DFT results

HSE gives Y in an interstitial position in c-silicon (lowest-energy structure taken separately for each charge) a defect relaxation volume in charge state +2 at E_F = E_VBM of 25.4 Å³, a defect relaxation volume in charge state +2 at E_F = E_CBM of 19.7 Å³, a rate of change of the formation energy with equibiaxial tensile strain in (001), charge +2, Fermi level at the top of the valence band of -195 meV/%, a minimum ∂E_form/∂ε over orientations, uniaxial tension along [110] with lateral relaxation, charge state +2, Fermi level at E_v of -94 meV/% and an upper limit over orientations of the formation energy vs. tensile strain slope, uniaxial stress along [110], charge +2, Fermi energy at the valence band edge of -89 meV/%.